DFT results

formula & symmetry & method & remark & calculated energy band gap [eV] & experiment \\
\hline
HoYN2 & R-3m & DFT-r2SCAN & 4f levels left out & 0.50 & - \\
NbTl₂LiS₄ & Fddd & DFT-HSE06 & - & 2.82 & - \\
Ti₂SrBa₂O₇ & I4/mmm & DFT-HSE06 & - & 3.45 & - \\
CrNi₂Se₃ & P2₁/m & DFT-HSE06 & - & 0.00 & - \\
PaLiCl₆ & C2/m & DFT-HSE06 & - & 4.09 & - \\
CuY₃SiSe₇ & P6₃ & DFT-HSE06 & - & 2.43 & - \\
AuLaBaS₃ & Pnma & DFT-HSE06 & - & 2.53 & - \\
orthorhombic BaSiO₃ & - & DFT-HSE06 & - & 6.38 & - \\
Tl2Cu2AuBr6 & P-1 & DFT-HSE06 & - & 0.84 & - \\
orthorhombic GeS & Pnma & DFT-HSE06 & - & 1.69 & band gap = 1.65 eV \\
LaRbI₄ & C2/c & r2SCAN+rVV10 & - & 3.31 & - \\
Pu₃Cs₂O₆ & C2/m & DFT-HSE06 & - & 0.18 & - \\